First-principles data

According to DFT (PBE), the (110) surface of monoclinic Pb5S2Se3 in C2/m, #12 (thickness t = 16.4 Å) has a mean distance to the nearest neighbour of 2.870 Å, a distance between the film's outermost nuclei of 15.17 Å and a shortest distance between two atoms of 2.692 Å.
At the DFT (PBE) level, the (11-20) surface of trigonal calcium vanadium arsenide (CaV2As2) in P-3m1, #164 (thickness t = 3.9 Å) shows a mean distance to the nearest neighbour of 2.465 Å, a distance between the film's outermost nuclei of 2.755 Å and a shortest distance between two atoms of 2.195 Å.
According to DFT (r2SCAN), the (001) surface of orthorhombic calcium chloride in Pnnm, #58 (thickness t = 4.1 Å) has a mean distance to the nearest neighbour of 2.626 Å, a distance between the film's outermost nuclei of 2.706 Å and a shortest distance between two atoms of 2.626 Å.
According to DFT (PBE), a slab model of the (0001) surface of silver (≈12 Å thick, Ag → Ge substitution at the outermost Ag sites) has a mean distance to the nearest neighbour of 2.895 Å, a height between the outermost atoms of 9.536 Å and a distance from a replaced site to the nearest atom of the rest of the film of 2.890 Å.
According to DFT (PBEsol), a slab model of the (010) surface of titanium monosilicide (≈8 Å thick, Ti → Hf substitution at the outermost Ti sites) has a mean distance to the nearest neighbour of 2.628 Å, a height between the outermost atoms of 6.683 Å and a distance from a replaced site to the nearest atom of the rest of the film of 2.634 Å.
According to DFT (PBEsol), the (110) surface of half-Heusler HfNiSi (thickness t = 10.1 Å) has a mean distance to the nearest neighbour of 2.412 Å, a distance between the film's outermost nuclei of 8.190 Å and a shortest distance between two atoms of 2.344 Å.
According to PBE+D3(BJ), a 2D sheet of monoclinic hafnium zirconium selenide (Hf3ZrSe8) in P2/m, #10 (1 monolayer) has a mean distance to the nearest neighbour of 2.675 Å, a height between the outermost atoms of 3.181 Å, a lattice constant a of 3.746 Å and a lattice constant b of 12.93 Å.
According to DFT (PBEsol), the (110) surface of tetragonal intermetallic Mn2PdNi in P4/mmm, #123 (thickness t = 8.1 Å) has a mean distance to the nearest neighbour of 2.479 Å, a distance between the film's outermost nuclei of 6.182 Å and a shortest distance between two atoms of 2.360 Å.